{"compound": "intermetallic Mn2Ga5", "space_group": "P4/mbm", "method": "r2SCAN", "gain of a non-collinear order over the lowest collinear one [meV per magnetic atom]": 46.5, "gain of a non-collinear order with the crystal held [meV per magnetic atom]": 34.1, "gain of a non-coplanar order over the lowest flat or collinear one [meV per magnetic atom]": 0.0, "gain of the lowest order found, collinear or not, over the try's own [meV per magnetic atom]": 46.5, "angle between the nearest spins that lie on no one line [°]": 84, "lead of the lowest order, collinear or not, over parallel spins [meV per magnetic atom]": 47}
{"compound": "manganese iron sulfide Mn5Fe2S8", "space_group": "Cm", "method": "r2SCAN", "gain of a non-collinear order over the lowest collinear one [meV per magnetic atom]": 2.3, "gain of a non-collinear order with the crystal held [meV per magnetic atom]": 1.5, "gain of a non-coplanar order over the lowest flat or collinear one [meV per magnetic atom]": 0.0, "gain of the lowest order found, collinear or not, over the try's own [meV per magnetic atom]": 2.3, "angle between the nearest spins that lie on no one line [°]": 163, "net moment per magnetic atom with spins free to turn [μB]": 1.53}
{"compound": "iron trigallide", "space_group": "P63/mmc", "method": "r2SCAN", "gain of a non-collinear order over the lowest collinear one [meV per magnetic atom]": 0.0, "gain of a non-collinear order with the crystal held [meV per magnetic atom]": 0.0, "gain of a non-coplanar order over the lowest flat or collinear one [meV per magnetic atom]": 0.0, "gain of the lowest order found, collinear or not, over the try's own [meV per magnetic atom]": 23.9, "net moment per magnetic atom with spins free to turn [μB]": 0.00, "magnetisation with spins free to turn [T]": 0.00}
{"compound": "cesium sodium iron oxide Cs3NaFe12O20", "space_group": "Fm-3", "method": "r2SCAN+U", "gain of a non-collinear order over the lowest collinear one [meV per magnetic atom]": 9.1, "gain of a non-collinear order with the crystal held [meV per magnetic atom]": 10.9, "gain of a non-coplanar order over the lowest flat or collinear one [meV per magnetic atom]": 2.8, "gain of the lowest order found, collinear or not, over the try's own [meV per magnetic atom]": 9.8, "angle between the nearest spins that lie on no one line [°]": 144, "net moment per magnetic atom with spins free to turn [μB]": 0.00}
{"compound": "Cd2 Cu3 Mn3 O24 Tc8", "space_group": "Pm-3", "method": "r2SCAN+U", "gain of a non-collinear order over the lowest collinear one [meV per magnetic atom]": 10.9, "gain of a non-collinear order with the crystal held [meV per magnetic atom]": 12.7, "gain of a non-coplanar order over the lowest flat or collinear one [meV per magnetic atom]": 0.0, "gain of the lowest order found, collinear or not, over the try's own [meV per magnetic atom]": 10.9, "angle between the nearest spins that lie on no one line [°]": 114, "net moment per magnetic atom with spins free to turn [μB]": 0.61}
{"compound": "iron chromium oxide Fe3CrO6", "space_group": "Ia-3", "method": "r2SCAN+U", "gain of a non-collinear order over the lowest collinear one [meV per magnetic atom]": 4.9, "gain of a non-collinear order with the crystal held [meV per magnetic atom]": 6.8, "gain of a non-coplanar order over the lowest flat or collinear one [meV per magnetic atom]": 1.8, "gain of the lowest order found, collinear or not, over the try's own [meV per magnetic atom]": 4.9, "angle between the nearest spins that lie on no one line [°]": 144, "net moment per magnetic atom with spins free to turn [μB]": 0.00}
{"compound": "manganese carbide Mn4C", "space_group": "Pm-3m", "method": "r2SCAN", "gain of a non-collinear order over the lowest collinear one [meV per magnetic atom]": 56.0, "gain of a non-collinear order with the crystal held [meV per magnetic atom]": 49.5, "gain of a non-coplanar order over the lowest flat or collinear one [meV per magnetic atom]": 0.0, "gain of the lowest order found, collinear or not, over the try's own [meV per magnetic atom]": 56.0, "angle between the nearest spins that lie on no one line [°]": 148, "net moment per magnetic atom with spins free to turn [μB]": 0.77}